We ran HSE06 + SOC on free holes in AlBaBiS₄ (P2₁/m) and found that its peak relaxation-time-normalized power factor at 600 K is 38 ×10¹⁰ W/(m K² s) and its peak relaxation-time-normalized power factor at 900 K is 46 ×10¹⁰ W/(m K² s).
We ran r2SCAN on Au₄InSr₃ (Immm) and found that its principal EFG component Vzz at the Au site is -30.7 ×10²¹ V/m², its gold electric field gradient (EFG) asymmetry parameter is 0.26, its abs(CQ) for Au is 406 MHz and its highest nuclear quadrupole resonance frequency of gold is 205 MHz.